Calculated properties

AlH(hfac) adsorbed on Al/Cu-terminated η2-CuAl(001) (axes b < c < a), hfac: hexafluoroacetylacetonate by rev-vdW-DF2 (remark: some starts fell apart, so it may be short-lived) → largest O-C bond length inside the adsorbate 1.46 Å, r_max(C–C), adsorbate-internal bonds 1.52 Å, largest C-F bond length inside the adsorbate 1.39 Å